First-principles data

Be2 Hg8 S3 Se6 Te1 (C2, #5)
functional: DFT (PBEsol)
volume: 26 Å³/atom